Simulation summary

* tetragonal MoPt₃ [I4/mmm], (100)-oriented surface, 7.7-Å-thick slab: PBEsol surface formation energy 2.6 J m⁻²
* C15 ScAl₂, neutral C interstitial, supercell size: 24 atoms: PBEsol electronic density of states near the Fermi level (within about 0.4 eV) 0.481 states/eV per atom
* rhombohedral RbInBiH [R3m], neutral Bi-site vacancy, supercell size: 32 atoms: PBEsol (remark: doubtful: the moment doesn't fit the electron count, so bands are partly filled on this k-mesh) total spin moment per cell 0.556 μ_B, maximum site-projected spin moment 0.019 μ_B
* tetragonal LaYGa₂ [I4/mmm]: revTPSS electronic density of states near the Fermi level (within about 0.4 eV) 0.546 states/eV per atom